compound; space group; theory; bulk modulus [GPa]
CaLaCuFeO5; P4mm; r2SCAN+U; 112